Calculated properties

With r2SCAN meta-GGA, we obtain for an In atom (bonded to 5 O; 2.68 Å from the defect) at interstitial H (charge +1; as a hydroxyl; nearest metals Ga at 2.3 Å, Zn at 2.7 Å, In at 2.7 Å, Ga at 2.9 Å and In at 2.9 Å) in amorphous In-Ga-Zn-O (In:Ga:Zn = 1:3:2) (remark: not checked against measurements; a learned potential made the glass; without the cell's charged background, about 0.2 eV higher per unit of positive charge; with the core hole its sign may differ) an initial-state contribution to the In 1s binding energy shift from the average over In atoms in the defect-free film of 0.29 eV and an initial-state indium 1s core-electron binding energy minus that of the same atom without the defect of 0.17 eV. With ωB97M-V//ωB97X-D3(BJ), we obtain for gaseous Me2SO2 (name: dimethyl sulfone) (remark: not checked against measurements; the ion is at best metastable) an E(neutral) − E(anion) at the optimised anion geometry (weakly bound fragments) of 2.91 eV. With DFT-LDA, we obtain for wurtzite Zn0.67Mg0.33O with uncompensated vacancies on 6.25% of the O sites (stress-free, one quasi-random Zn32Mg16O45 cell, lowest unconstrained path found for polarization reversal in 48 formula units) (remark: not checked against measurements) a ferroelectric switching barrier of 57.8 meV per formula unit. With CCSD(T)//ωB97X-D3(BJ), we obtain for the gas-phase dissociative ionization e⁻ + AuCl(CNMe) → AuCl⁺ + CNMe + 2 e⁻ (CNMe: methyl isocyanide) (remark: not checked against measurements) a thermochemical reaction threshold ΔE(0 K) of 13.21 eV. Calculations on nitrogen substituting for oxygen in amorphous Ga2O3 (mean over sites) with DD-PBE0 (remark: a learned potential made the glass; not checked against measurements, and a related check on crystals missed; a single hole may be bound too weakly) yield a trap depth Ec − Et (0/+) of 2.20 eV, a trap depth Ec − Et (−/0) of 2.05 eV, a trap level Et − Ev (0/+) of 2.65 eV and a trap level Et − Ev (−/0) of 2.81 eV. With transition-state theory on optB88-vdW//r2SCAN+rVV10, we obtain for MoCl5 adsorbed on a full inhibitor layer of CF3COOH (bound by CF3COOH → C2OF3* + O* + ½ H2; 3.9 per nm²), less one molecule per cell, on bare Mo(110) (1.54 nm² cell) (remark: not checked against measurements; the inhibitors move aside, over an unknown barrier; with estimated vibrations) an activation energy for molecular desorption from the Arrhenius equation at 400 °C of 1.64 eV, a log10 of the rate coefficient for molecular desorption in s⁻¹ at 250 °C of 2.2, a log10 of the rate coefficient for molecular desorption in s⁻¹ at 400 °C of 5.8 and a log10 of the rate coefficient for molecular desorption in s⁻¹ at 550 °C of 8.0. With PBE0-D3(BJ)//ωB97X-D3(BJ), we obtain for the gas-phase dissociative ionization e⁻ + Ru(allyl)2(CO) → Ru(allyl)2⁺ + CO + 2 e⁻ (remark: not checked against measurements) a thermochemical reaction threshold ΔE(0 K) of 8.53 eV. Calculations on the aqueous cleavage of the Si-H bond of Si(OSiH3)3-H (a cluster model of silicon's native oxide) by water (helped by NH3) (3 further explicit waters, etchant at 1 mol/L, associative path) with ωB97M-V/SMD//B3LYP-D4 (remark: this method missed its lab check) yield a gas-phase electronic term ΔE‡_gas of the Gibbs energy of activation at 25 °C of 6.3 kJ/mol, a continuum solvation term of the activation Gibbs energy ΔG‡ at 25 °C of 9.1 kJ/mol, a zero-point correction to the Gibbs free energy barrier at 25 °C of 2.0 kJ/mol, a thermal contribution to the activation enthalpy (excluding zero-point energy) at 25 °C of -4.7 kJ/mol and an entropic contribution (−TΔS‡) to the Gibbs free energy of activation at 25 °C of 69.6 kJ/mol. Calculations on Ce-doped t-ZrO2 (P42/nmc, 12.5% Ce on cation sites) (stress-free, one quasi-random Zr28Ce4O64 cell) with HSE06 on r2SCAN+rVV10 geometries (remark: not checked against measurements) yield an offset of the highest occupied level from that of the polar Pca2_1 phase, aligned at the anions of -0.17 eV and an anion-aligned conduction band edge, with the polar Pca21 phase's conduction band edge as zero of 0.09 eV. With PBEsol on HSE06 geometries, we obtain for a F–C defect pair (F(i)–C(i)) in c-silicon (charge 0, spin 1/2, about Cs symmetry, nucleus: Si with 1 C at 1.87 Å and 3 Si at 2.32 to 2.47 Å, 1.87 Å from the atom with the most spin) (remark: sensitive to the k-mesh) an atomic spin population (Voronoi partitioning) of 0.021 electrons. With r2SCAN meta-GGA, we obtain for a Zn atom (bonded to 5 O; 2.39 Å from the defect) at interstitial H (charge -1; as a hydroxyl; nearest metals Zn at 2.4 Å, Ga at 2.4 Å, Ga at 2.9 Å, Ga at 3.1 Å and Ga at 3.6 Å) in amorphous oxide of Ga and Zn in the atomic ratio 5:1 (remark: such values missed their lab check; a learned potential made the glass; metals trap two of the electrons, and in HSE06 such forms are almost never as stable as charge +1; includes a lasting rearrangement of the glass) a ⁶⁷Zn NMR quadrupolar coupling parameter C_Q of 9.4 MHz and a quadrupole asymmetry parameter η of 0.79. Calculations on the reaction PH2* + H* → PH* + H2(g) (elimination from an adsorbed fragment; the group's H leaves with the other site's H, and its P atom bonds to that site) at neighbouring atoms of two dimers in one row (Ge-PH2 and Ge-H) on otherwise H-terminated Si(001)-(2×1) (2.36 nm² cell) with transition-state theory on rev-vdW-DF2//r2SCAN+rVV10 (remark: not checked against measurements; a spin crossing wasn't calculated) yield a log10 k (k in s⁻¹) at 400 °C of 0.3, a log10 k (k in s⁻¹) at 600 °C of 3.7, a log10 k (k in s⁻¹) at 800 °C of 5.9 and a log10 k (k in s⁻¹) at 1000 °C of 7.4.